Calculated properties

## La3CuAu2 in Cmmm
r2SCAN meta-GGA results
Drude plasma frequency: 4.88 eV
rms Fermi velocity ⟨v_F²⟩^(1/2): 5.81 ×10⁵ m/s
ρλ: 12.5 ×10⁻¹⁶ Ω m²
plasma frequency along the direction where it is lowest: 4.63 eV
ωp,max: 5.01 eV
resistivity–mean free path product along the best axis: 11.8 ×10⁻¹⁶ Ω m²

## PdCu4Ga4 in I4/mmm
r2SCAN meta-GGA results
Drude plasma frequency: 8.07 eV
rms Fermi velocity ⟨v_F²⟩^(1/2): 11.7 ×10⁵ m/s
ρλ: 9.01 ×10⁻¹⁶ Ω m²
plasma frequency along the direction where it is lowest: 8.05 eV
ωp,max: 8.12 eV
resistivity–mean free path product along the best axis: 8.75 ×10⁻¹⁶ Ω m²